Simulation summary

HSE06 predicts that YScO$_{4}$ (Cm, no. 8) has a calculated band gap of 5.37 eV.

r²SCAN predicts that CsTlPb (Cm) has a density of 6.73 g/cm³, an energy above competing phases of 10 meV/atom, a cohesive energy of 2.12 eV/atom and a states at Fermi level of 0.39 per eV per atom.

r²SCAN predicts that a (111) slab of GaNi$_{5}$Fe$_{2}$ (Fmmm, no. 69) has a surface energy of 2.30 J/m².

r²SCAN gives Cd$_{3}$NaO$_{4}$ (Cmmm, no. 65) a volume of 12.7 Å³ per atom.

r²SCAN predicts that HgTeI (C2/m, no. 12) has an electronic permittivity of 8.61.

HSE06 gives AuCuS (Cmme, no. 67) a volume of 22.7 Å³ per atom.

r²SCAN+rVV10 gives Sn$_{3}$Bi$_{2}$Se$_{6}$ (R$\bar{3}$m, no. 166) a shear modulus of 25 GPa and a Young's modulus of 62 GPa.

r²SCAN gives BiLuSrBaO$_{6}$ (P2$_{1}$, no. 4) (temperature: 300) a lattice thermal conductivity along c at 300 K by the Boltzmann equation in r2SCAN of 2.60 W/(m K).

the bands' velocities (r²SCAN, with PBEsol's spin-orbit correction) predicts that Y3GeTe2 (Immm) has a plasma energy in r2SCAN, with any correction for spin-orbit coupling of 3.66 eV.

HSE06 with spin-orbit coupling where it matters, at 300 K gives AsTeSe$_{2}$ (P1, no. 1) a density-of-states mass of the electrons in HSE06 of 0.61 mₑ.

HSE06 predicts that langasite-type Fe$_{3}$Ba$_{3}$SbSi$_{2}$O$_{14}$ has a calculated least direct gap of 4.30 eV.

r²SCAN+rVV10 gives a (111) slab of Y$_{2}$La$_{2}$O (P4/mmm, no. 123) a work function of 3.33 eV.